{"formula": "F dopant at the O site of amorphous In-Ga-O with cation ratio In:Ga = 1:2", "case": "O site, first coordination shell in the undefected structure: 2 Ga (1.81, 1.86 Å) + 1 In (2.06 Å)", "xc": "HISS", "remark": "a learned potential made the glass; not checked against measurements; one site in one model", "Fermi level, counted upwards from the conduction band minimum, at which the ion takes two electrons and parts into a neutral O vacancy and a distant ion (charge +1) [eV]": 0.04}
{"formula": "fluorine-on-oxygen substitutional defect in amorphous indium-gallium-zinc oxide (In:Ga:Zn molar ratio of 1:1:2)", "case": "O site, original bond lengths Ga–O 1.92 Å, Zn–O 1.94 and 2.03 Å, In–O 2.20 Å", "xc": "hybrid DFT (HSE06)", "remark": "a learned potential made the glass; not checked against measurements; one site in one model", "Fermi level, counted upwards from the conduction band minimum, at which the ion takes two electrons and parts into a neutral O vacancy and a distant ion (charge +1) [eV]": 0.48}
{"formula": "F on O's site in amorphous In-Ga-Zn oxide (In:Ga:Zn = 1:2:1)", "case": "at an O site originally bonded to Ga at 1.82 Å, Ga at 1.90 Å, In at 2.20 Å", "xc": "hybrid DFT (HSE06)", "remark": "a learned potential made the glass; not checked against measurements; one site in one model", "Fermi level, counted upwards from the conduction band minimum, at which the ion takes two electrons and parts into a neutral O vacancy and a distant ion (charge +1) [eV]": 0.43}
{"formula": "F_O in low-density a-InGaZnO4 (5.24 g/cm³)", "case": "O site, first coordination shell in the undefected structure: 2 Ga (1.82, 1.89 Å) + 1 Zn (2.03 Å)", "xc": "DD-PBE0", "remark": "a learned potential made the glass; not checked against measurements; one site in one model", "Fermi level, counted upwards from the conduction band minimum, at which the ion takes two electrons and parts into a neutral O vacancy and a distant ion (charge +1) [eV]": 0.24}
{"formula": "Cl on O's site in amorphous In-Ga oxide (In:Ga = 1:1)", "case": "at an O site originally bonded to Ga at 1.83 Å, In at 2.09 Å, In at 2.10 Å", "xc": "DFT (r2SCAN)", "remark": "a learned potential made the glass; not checked against measurements; one site in one model; includes a lasting rearrangement of the glass", "Fermi level, counted upwards from the conduction band minimum, at which the ion takes two electrons and parts into a neutral O vacancy and a distant ion (charge +1) [eV]": 1.00}
{"formula": "F on O's site in amorphous In-Ga-Zn oxide (In:Ga:Zn = 5:1:3)", "case": "at an O site originally bonded to Ga at 1.88 Å, In at 2.16 Å, In at 2.18 Å, In at 2.23 Å", "xc": "hybrid DFT (HSE06)", "remark": "a learned potential made the glass; not checked against measurements; one site in one model", "Fermi level, counted upwards from the conduction band minimum, at which the ion takes two electrons and parts into a neutral O vacancy and a distant ion (charge +1) [eV]": 1.05}
{"formula": "F on O's site in amorphous In-Zn oxide (In:Zn = 1:2)", "case": "at an O site originally bonded to Zn at 1.88 Å, In at 2.03 Å, In at 2.05 Å", "xc": "HSE06 (relaxed in HSE06)", "remark": "a learned potential made the glass; not checked against measurements; one site in one model", "Fermi level, counted upwards from the conduction band minimum, at which the ion takes two electrons and parts into a neutral O vacancy and a distant ion (charge +1) [eV]": 0.36}
{"formula": "chlorine-on-oxygen substitutional defect in amorphous indium-gallium-zinc oxide (In:Ga:Zn molar ratio of 1:1:4)", "case": "O site originally coordinated by Ga (1.82 Å) and two Zn (1.90 and 1.94 Å)", "xc": "HSE06 (relaxed in HSE06)", "remark": "a learned potential made the glass; not checked against measurements; one site in one model", "Fermi level, counted upwards from the conduction band minimum, at which the ion takes two electrons and parts into a neutral O vacancy and a distant ion (charge +1) [eV]": 0.52}